Computed values

clean (-111)-oriented monoclinic ZrO2 surface, surface Zr atom (bonded to 6 O, and to O of the adsorbate; 1.3 Å below the adsorbate-free surface's top heavy atom) beside intact adsorbed iPrOH, coverage 0.75 per nm² by HSE06 ΔSCF on r²SCAN+rVV10 geometries (remark: its lab check passed, but had no case like this; its calibration, in a metal, may not carry over; less sure for a transition metal in a compound) => core-level Zr 3d5/2 binding energy (from the vacuum level of the adsorbate-free surface, calibrated to one measured line) 186.82 eV